* SnGe6SeTe6 [Cm], +3% uniaxial strain along [100]: PBE average volume per atom 29 A^3/atom